First-principles data

crystal & method & specific resistance [fΩ m²] \\
\hline
Ru (11-21) grain boundary with substitutional S at both the loose and tight sites & r2SCAN (our DFT code, on a learned potential's structure) & 0.9958 \\
a Σ17(410) grain boundary in Cu with S for its roomy atom & LDA (CP2K, unrelaxed, minimal basis) & 0.5452 \\
Σ11(113) grain boundary in Cu with its roomy atom taken out and its tight atom taken out, in a 2-fold cell & LDA (SIESTA, on a learned potential's structure, single-ζ) & 0.06133 \\
Σ13(510) grain boundary in molybdenum with sulfur segregated to interstitial site 1 & LDA (SIESTA, unrelaxed, minimal basis) & 0.5282 \\
a Σ7 twist (0001) grain boundary in Ru & LDA (SIESTA, unrelaxed, minimal basis) & 0.4471 \\